According to r²SCAN+rVV10, Tl3U2PuS6 (C2/m) has a magnitude of ms(U) with SOC of 2.28 μB and a magnitude of ms(Pu) with SOC of 4.69 μB.

According to r²SCAN+rVV10, RbCuScBr6 (P1) has a mh* (14° from b) of 3.6 m_0, a m*h (21° off [111]) of 16 m_0 and a m*h (21° off [10−1]) of 16 m_0.

At the r²SCAN+rVV10 level, K2Na2HgAs2 (R-3m) shows a me* (∥ ab) of 0.30 m_0 and an electron effective mass along [001] of 0.23 m_0.

At the r2SCAN level, recoil-free γ-ray resonance absorption by antimony-121 in Pd4SbTe (Cmc21) shows a Sb Mössbauer isomer shift with respect to InSb of 0.84 mm/s, an eQV_zz(Sb) of -6.40 mm/s, a principal component of the electric field gradient at the antimony site of 14.6 ×10²¹ V/m² and a (Vxx − Vyy)/Vzz at the Sb site of 0.14.

According to HSE06, KNaPrTaO5 (P4/nmm) (remark: 4f levels left out) has a calculated band gap of 4.91 eV.

In experiments on TiOF (rutile, P42/mnm), the density is 4.22 g/cm³ (X-ray density, X-ray cell). According to r²SCAN+U+rVV10, TiOF (Pmmn) has a ΔE_hull of 21 meV atom⁻¹ and a theoretical density of 4.07 g/cm3.

At the HSE06 level, SrAgRu2O8 (C2/m) shows a maximum absolute local magnetic moment on Ru (atomic-sphere integration) of 0.63 μB and a maximum absolute local magnetic moment on O (atomic-sphere integration) of 0.18 μB.

At the r²SCAN+rVV10 level, Pb3SnI2Br6 (C2/m) shows a 6s orbital population per Pb atom (occupied states) of 2.0, a normalized first moment of the occupied Pb 6s projected density of states about the VBM of -7.02 eV, a 6p orbital population per Pb atom (occupied states) of 1.4, a 5s orbital population per Sn atom (occupied states) of 2.0, a normalized first moment of the occupied Sn 5s projected density of states about the VBM of -4.93 eV and a 5p orbital population per Sn atom (occupied states) of 1.4.

At the r²SCAN+U level, LiVO2 (C2/m) shows a stiffness coefficient c46 of -13.5 GPa.

According to r2SCAN, Hf2Ni9Sn (P4/mmm) has an ε′(633 nm) of -6.9 and an imaginary part of the dielectric constant at a wavelength of 633 nm of 33.

According to r2SCAN, TiCrMnIr (F-43m) has a plasma frequency of 0.62 eV, a root-mean-square Fermi velocity of 2.76 ×10⁵ m/s, a product of electrical resistivity ρ and carrier mean free path λ of 390 ×10⁻¹⁶ Ω m² and a transport spin polarization of -99 %.

According to HSE06, rhombohedral BaBiO3 has a calculated min. direct gap of 1.83 eV, a calculated band gap with SOC of 0.67 eV and a calculated lowest direct bandgap including spin-orbit interaction of 1.76 eV.

According to r2SCAN, Sr2La2MgRuO8 (P4/mmm) has a mean Bader effective charge QB of Sr of 1.58 e, a mean Bader effective charge QB of La of 2.10 e, a mean Bader effective charge QB of Mg of 1.73 e, a mean Bader effective charge QB of Ru of 1.81 e and a mean Bader effective charge QB of O of -1.36 e.

According to r²SCAN+rVV10, C13H13NO4 (C2) has a 2p orbital population per C atom (occupied states) of 2.8, a normalized first moment of the occupied C 2p projected density of states about the VBM of -4.36 eV, a 1s orbital population per H atom (occupied states) of 0.7, a normalized first moment of the occupied H 1s projected density of states about the VBM of -5.25 eV, a 2p orbital population per O atom (occupied states) of 4.5 and a normalized first moment of the occupied O 2p projected density of states about the VBM of -3.50 eV.

At the r2SCAN level, Cs2NaCuF6 (Fm-3m) shows a mean Bader atomic volume of cesium of 30.2 Å³, a mean Bader atomic volume of sodium of 8.8 Å³, a mean Bader atomic volume of copper of 7.1 Å³ and a mean Bader atomic volume of fluorine of 14.3 Å³.

At the r2SCAN level, Au4Al (I4/m) shows a mean Bader effective charge QB of Au of -0.52 e and a mean Bader effective charge QB of Al of 2.09 e.

According to r2SCAN, ZrTiTa2 (F-43m) has a λ at the reflectance dip of 520 nm and a reflectance at the dip of 39 %.

At the r2SCAN level, Y4SbS2 (Cmcm) shows a worst-axis resistivity scaling figure of merit ρ0 × λ of 61.3 ×10⁻¹⁶ Ω m².

According to r2SCAN, Sr2CuGa3Al4 (P-4m2) has an ε′(633 nm) of 8.6 and an imaginary part of the dielectric constant at a wavelength of 633 nm of 27.

At the r2SCAN level, Y3Pd12Bi (P4/mmm) shows a 4d orbital population per Y atom (occupied states) of 2.0, an EF-referenced center of mass of the occupied Y 4d partial DOS of -2.82 eV, a 4d orbital population per Pd atom (occupied states) of 9.3, an EF-referenced center of mass of the occupied Pd 4d partial DOS of -2.67 eV, a 6s orbital population per Bi atom (occupied states) of 1.7 and an EF-referenced center of mass of the occupied Bi 6s partial DOS of -11.36 eV.

According to r²SCAN+U, Li2TlCrF8 (Cmmm) has a shortest Cr–F bond length of 1.89 Å, a shortest Li–F bond length of 1.97 Å and a shortest Tl–F bond length of 2.06 Å.

At the r2SCAN level, Y3Au2Ga9 (Immm) shows a density of states at the Fermi energy including spin-orbit interaction of 0.28 per eV per atom.

According to r2SCAN, HfTi5N5 (C2/m) has an interband part of Im ε(ω) at a photon energy of 3 eV of 6.1 and an interband part of Im ε(ω) at a photon energy of 5 eV of 6.6.

According to r2SCAN, Sr3HoRhO6 (R-3c) has an electron band mass of 5.40 m_0.